Computed values

Crystal, Theory, Remark, Shortest interatomic distance to Mo at the top of the lowest hopping barrier [Å], "Adatom z coordinate at the saddle point of the easiest hop, with the clean surface's topmost atom at z = 0 [Å]", "q_Bader(TS), lowest-barrier hop [e]", Magnitude of the adatom's Hirshfeld spin moment at the transition state of the lowest-barrier hop [μ_B]
single ruthenium adatom on Mo(110) whose surface layer is a quarter Ge, r2SCAN+rVV10, the added element's arrangement is assumed, 2.21, 1.52, -0.45, 0.33